DFT results

third activated complex of the reaction in which H3PO4 splits the zirconium–oxygen bond of Zr(OH)3-OZr(OH)3 (a cluster mimicking ZrO2) in aqueous solution, 2 further explicit waters, etchant at 1 mol/L, a path on which the metal first binds the new group; at this point: Zr-O forms / ωB97M-V/SMD//B3LYP-D4 / Zr-O Wiberg bond order (bond to the leaving group): 0.51 / intrinsic atomic orbital charge on the central Zr: 1.79 e / intrinsic atomic orbital charge on the leaving O: -0.81 e / Zr-O Wiberg bond order (forming bond): 0.07
the second transition state in the aqueous cleavage of the Zr-O bond of Zr(OH)3-OZr(OH)3 (a cluster model of ZrO2) by H2SO4, 3 further explicit waters, etchant at 1 mol/L, its parts already together, a path on which the metal first binds the new group; at this point: H transfer / ωB97M-V/SMD//B3LYP-D4 / Zr-O Wiberg bond order (bond to the leaving group): 0.66
the second transition state in the aqueous cleavage of the Zr-O bond of Zr(OH)3-OZr(OH)3 (a cluster model of ZrO2) by HF, 4 further explicit waters, etchant at 1 mol/L, a path on which the metal first binds the new group; at this point: 2 H transfers / ωB97M-V/SMD//B3LYP-D4 / Zr-O Wiberg bond order (bond to the leaving group): 0.58 / intrinsic atomic orbital charge on the central Zr: 1.75 e / intrinsic atomic orbital charge on the leaving O: -0.85 e